Computed values

Q: What does vdW-DF-cx give for RuAl3 (P-3m1)?
A: The volume is 15.2 Å³ per atom.

Task: estimate the DFT (PBEsol) result for rhombohedral SrMgS2O8 (R-3, #148).
Answer: theoretical band gap 6.13 eV

Task: estimate the hybrid DFT (HSE06) result for CsRb3Se2 (P-4m2).
Answer: theoretical smallest direct gap 2.652 eV and hole mass (harmonic mean over directions) 2.158 m_e

Q: What does DFT (r2SCAN) give for Sc2SbBi (P63/mmc) (at 2 GPa)?
A: The density of states within about 0.2 eV of the Fermi level is 0.186 states/eV per atom.

Task: estimate the OFR2 result for tetragonal Mg6CuGa (I4/mmm, #139).
Answer: density of states within about 0.2 eV of the Fermi level 0.338 states/eV per atom

Q: What does SevenNet-0+D3(BJ) (machine-learned potential) give for hexagonal Ga4Se3S (P63mc, #186)?
A: The elastic constant C44 is 6.77 GPa and the Poisson's ratio (Hill average) is 0.282.

Q: What does DFT-LDA give for monoclinic SnWMoS6 (Cm, #8) (remark: doubtful: the gap is so narrow that the bands may be inverted)?
A: The hole mass (harmonic mean over directions) is 3.204 m_e.

Task: estimate the DFT (r2SCAN) result for monoclinic Ag3Al2GaSe6 (C2, #5).
Answer: hole mass (harmonic mean over directions) 0.334 m_e, highest zone-centre vibration of the computed cell 377.8 cm⁻¹ and energy of mixing from AgAlSe2 and AgGaSe2 in the P-4m2 structure 0.998 meV/atom

Task: estimate the MACE-MPA-0 (machine-learned potential) result for BaBe2As2 (I4/mmm).
Answer: shear modulus (Hill average) 32.69 GPa, Young's modulus (Hill average) 84.96 GPa, elastic constant C11 135.0 GPa, elastic constant C12 25.30 GPa, elastic constant C13 52.90 GPa and elastic constant C33 103.8 GPa

Q: What does hybrid DFT (HSE06) give for MnCr2Se4 (P-1)?
A: The theoretical band gap is 1.20 eV.

Task: estimate the DFT (r2SCAN) result for tetragonal AlNbPt2 (P4/mmm, #123).
Answer: volume 15.2 Å³ per atom

Q: What does HSE12s+SOC give for tetragonal YHfAl (P4/nmm, #129)?
A: The density of states within about 0.2 eV of the Fermi level is 0.713 states/eV per atom.